crystal & symmetry & case & method & result \\
\hline
Hf2Zr2C3O & R-3m, no. 166 & neutral vacancy on the hafnium sublattice (V_{Hf}), 32-atom simulation cell & HISS & density of states within about 0.4 eV of the Fermi energy 0.131 states/eV per atom \\
BaSrTiMnSe6 & P3m1, no. 156 & - & TM & density of states within about 0.4 eV of the Fermi energy 0.365 states/eV per atom; spin polarisation near the Fermi level 0.08 %; maximum site-projected spin moment 2.724 μB \\
Nb3Mo2 & I4/mmm & Fe substituting for Mo, 1 in 10 & AM05 & density of states within about 0.4 eV of the Fermi energy 0.740 states/eV per atom \\
MnFe2ZnN & P4/mmm, no. 123 & - & OFR2 & density of states within about 0.4 eV of the Fermi energy 0.751 states/eV per atom; spin polarisation near the Fermi level -42.02 %; maximum site-projected spin moment 3.208 μB \\
MoSi7C8 & P3m1 & - & DFT-PBEsol & density of states within about 0.4 eV of the Fermi energy 0.120 states/eV per atom \\
SnGe7C2 & I-4m2, no. 119 & neutral vacancy on the germanium sublattice (V_{Ge}) (site 2 of 4), 50-atom simulation cell & DFT (r2SCAN) & density of states within about 0.4 eV of the Fermi energy 0.228 states/eV per atom \\
1T-ZrTe2 & P-3m1 & - & HSE06+D3(BJ) & density of states within about 0.4 eV of the Fermi energy 0.171 states/eV per atom \\
ScPt7 & Fm-3m, no. 225 & neutral oxygen interstitial defect (O_{i}), 32-atom simulation cell & r2SCAN+D3(BJ) & density of states within about 0.4 eV of the Fermi energy 0.840 states/eV per atom \\
HfTiAsP & P-6m2, no. 187 & - & optB88-vdW & density of states within about 0.4 eV of the Fermi energy 0.356 states/eV per atom \\
Sr3Au2Al7 & R-3m, no. 166 & - & optB88-vdW & density of states within about 0.4 eV of the Fermi energy 0.405 states/eV per atom \\
Ti5V7 & P-3m1 & Zr substituting for Ti (next to 6 V), 1 in 15 & hybrid DFT (HSE06) & density of states within about 0.4 eV of the Fermi energy 1.288 states/eV per atom \\
CsK2OsO4 & I-4m2, no. 119 & - & DFT (LDA) & density of states within about 0.4 eV of the Fermi energy 0.516 states/eV per atom; spin polarisation near the Fermi level 46.29 %; maximum site-projected spin moment 0.563 μB \\